Within r²SCAN, orthorhombic Sr4Ag (Fdd2) is found to have an Ag 4d PDOS per atom integrated over occupied states of 9.9 and a mean energy of the filled silver 4d states measured from the Fermi level of -5.33 eV.

orthorhombic BaRh2Sn2 (Fddd) was studied in r²SCAN, where its Sn 5p PDOS per atom integrated over occupied states equals 2.8 and its mean energy of the filled tin 5p states measured from the Fermi level equals -2.92 eV.